4-formula-unit SrTiO3 perovskite supercell with 1 Zr substituted for Ti, (111) film clamped to the lattice of SrRuO3, space group P1, pseudocubic axes a ≤ b ≤ c
functional: r2SCAN+rVV10
remark: this method missed its lab check; for one orientation of the dopants; the cell is polar, so this may be a frozen ferroelectric's response; r2SCAN+rVV10 missed a lab check of how strain shifts anatase's soft mode; omits the quantum motion that keeps real SrTiO3 non-polar
soft TO mode frequency for E ∥ a: 43 cm^-1
soft phonon frequency for polarization along b: 74 cm^-1
c-axis soft-mode frequency: 164 cm^-1
Δε_soft/ε_ion along a: 0.23
fraction of the b-axis ionic permittivity due to the soft mode: 0.75
relative contribution of the soft mode to the lattice dielectric constant along c: 0.18